Formula  Symmetry  System  Functional  Result  experiment
Pt  Fm-3m  -  DFT-r2SCAN  unit-cell edge length a 3.943 angstrom; calculated density 21.13 g/cc; average nearest-neighbor distance 2.788 angstrom; shortest Pt nearest-neighbor distance 2.788 angstrom  a = 3.923 Å (face-centered cubic), density = 21450 kg/m³ (cubic, 293 K)
V3GeSe8  -  sheet, +1.2% biaxial strain in its plane  DFT-PBE  largest local magnetic moment (spin contribution) 0.880 μ_B; strain energy E_s 2.164 meV/atom; average in-plane stress (tensile positive) 0.846 N/m  -
indium gallium aluminum antimonide (InGa2AlSb4)  No. 25  at 6 GPa  DFT-PBEsol  volume per atom 27.4 Å³ per atom  -
O8Si2SnTi  No. 71  -  MACE-MPA-0 (machine-learned potential)  E_form -2.54 eV per atom  -